Computed values

Formula  Symmetry  System  measured  Theory  Remark  Result
BaSrRu2O6  Imm2  -  -  DFT (LDA)  without LO-TO splitting  highest zone-center phonon 673 cm-1
HfTaSi  Ima2  -  -  LAK  -  density of states within about 0.2 eV of the Fermi level 0.485 states/eV per atom
TiSi3O8  P-3m1  P3m1-type order, 20% pairs of dissimilar atoms  -  MACE-MPA-0+D3(BJ) (machine-learned potential)  -  formation energy -2.94 eV/atom
4H-zinc(II) sulfide  -  initial symmetry P63mc  -  PBE+D3(BJ)  -  energy relative to the R3m structure 0.38 meV/atom
Mn2NiS2Se  P3m1  under biaxial strain of +2% in the (11-20) plane  -  PET-OMat-S (machine-learned potential)  -  volume 16.0 Å³/atom
Pb2GaVO6  Pmm2  -  -  DFT-PBEsol  -  density 7.986 g/cm³; mean distance to the nearest neighbour 1.921 Å; lattice constant a 3.654 Å; lattice constant b 7.475 Å; lattice constant c 4.803 Å; mean distance from the Ga site to its 5 nearest neighbours 1.963 Å
GeSi2O6  C2  uniaxial strain ε = -2% along [100]  -  PET-MAD-S 1.6 (machine-learned potential)  -  volume 12.8 Å³/atom
Au2BiScO4  P-3m1  on the lattice of Au2BiGaO4  -  hybrid DFT (HSE06)  -  theoretical band gap 1.75 eV
Cu4GeSiO8  I-4  -  -  SevenNet-0 (machine-learned potential)  doubtful: it relaxed to a cell whose proportions differ from the given one's by over 8%; without LO-TO splitting  highest zone-center phonon 776 cm-1
MoW2N3  I4/mmm  -  -  MACE-MPA-0 (machine-learned potential)  without LO-TO splitting  highest zone-center phonon 510 cm-1
BaNi2GeSn  I4mm  uniaxial strain ε = +3% along [110]  -  DFT-PBE  -  lattice constant a 4.422 Å; lattice constant c 11.45 Å; density 6.627 g/cm³; mean distance to the nearest neighbour 2.628 Å; shortest distance from Ba to its first shell of neighbours 3.471 Å; longest distance from Ba to its first shell of neighbours 4.422 Å
cubic strontium titanium oxide  -  under biaxial strain of +1.5% in the (001) plane  -  DFT (LDA)  -  energy relative to the unstrained cell 6.584 meV/atom; mean in-plane stress, positive in tension 5.952 GPa
Ga2AlPAs2  Cm  under biaxial strain of -1% in the (001) plane  -  PET-OMAD-S (machine-learned potential)  -  volume 21.6 Å³/atom
Mg2STe  P3m1  under biaxial strain of -2.4% in the (11-20) plane  -  DFT-PBE  -  volume 27.7 Å³/atom
Mo2SeS3  P3m1  under biaxial strain of +1.6% in the (0001) plane  -  rev-vdW-DF2  -  electron effective mass 0.62 m_e
GeBi2Sb2Te7  P-3m1  -  -  rev-vdW-DF2  -  formation energy -0.17 eV/atom
PbTiO4  Cmmm  -  -  DFT (LDA)  -  longest distance from Ti to its first shell of neighbours 1.976 Å
MnCu7Sb4  Amm2  -  -  DFT-PBE  -  formation energy 0.02 eV/atom
TaMo2  I4/mmm  -  -  DFT-PBEsol  -  volume 16.0 Å³/atom
GeSi2C2Sn  Cm  -3% uniaxial deformation along [001], cell otherwise fixed  -  SCAN  -  density of states within about 0.2 eV of the Fermi level 0.071 states/eV per atom
SiO2  P6222  +2% uniaxial strain along [0001]  unstrained SiO2 (quartz, P3121): band gap = 9.0 eV (approximate)  HSE06@PBE  -  theoretical band gap 7.48 eV
TiMo2SnS8  C2/m  -  -  GFN1-xTB (tight binding)  -  volume 19.4 Å³/atom
GaVO4  Cmmm  -  -  CHGNet 0.3.0 (machine-learned potential)  -  shear modulus (Hill average) 63.79 GPa; Young's modulus (Hill average) 168.3 GPa; highest zone-centre vibration of the computed cell 735.5 cm⁻¹; Poisson's ratio (Hill average) 0.319; longitudinal speed of sound in a polycrystal 6.947 km/s; transverse speed of sound in a polycrystal 3.579 km/s
K3InCl6  Fm-3m  pressure: 1.5 GPa  -  DFT-PBEsol  -  electron effective mass 0.46 m_e